First-principles data

Calculations on MgTiGa2 (space group P4/mmm) with PBEsol yield a lowest optical phonon at the zone centre (negative if imaginary) of 145.9 cm⁻¹.
Calculations on α-SnS ((001)-plane biaxial strain: +1.5%) with r2SCAN yield a lowest optical phonon at the zone centre (negative if imaginary) of 35.77 cm⁻¹.
Calculations on TeAsBr (space group P3m1) with rVV10 yield a lowest optical phonon at the zone centre (negative if imaginary) of 72.44 cm⁻¹.
With SevenNet-0 (machine-learned potential), we obtain for MgCdH2O2F2 (space group Pm) a lowest optical phonon at the zone centre (negative if imaginary) of 101.0 cm⁻¹.
With r2SCAN, we obtain for cristobalite-type BAsO4 (space group I-4) (-2.4% biaxial strain in the (110) plane) a lowest optical phonon at the zone centre (negative if imaginary) of 215.4 cm⁻¹, a mean lattice thermal conductivity at 300 K of 40.31 W/(m K), a lattice thermal conductivity across the c axis at 300 K of 42.24 W/(m K), a lattice thermal conductivity along the c axis at 300 K of 36.45 W/(m K) and a mean lattice thermal conductivity at 300 K with a single isotope of each element of 40.43 W/(m K).
Calculations on ordered InAs0.75Sb0.25 (space group R3m) ((0001)-plane biaxial strain: -1%) with r2SCAN yield a lowest optical phonon at the zone centre (negative if imaginary) of 31.11 cm⁻¹.
With PET-OMat-S (machine-learned potential), we obtain for zinc-blende BAs ((110)-plane biaxial strain: +1%) a lowest optical phonon at the zone centre (negative if imaginary) of 670.6 cm⁻¹, a mean lattice thermal conductivity at 300 K of 1010 W/(m K) and a mean lattice thermal conductivity at 300 K with a single isotope of each element of 1145 W/(m K). Experimentally, unstrained BAs (zincblende, F-43m) has a thermal conductivity of 1300 W/(m K) (single crystal, 298 K, nearly defect-free).
With HSE06, we obtain for Ga2Sb2TeS3Se2 (space group P1) (in the unit cell of Ga2Al2TeS3Se2) a lowest optical phonon at the zone centre (negative if imaginary) of 40.77 cm⁻¹.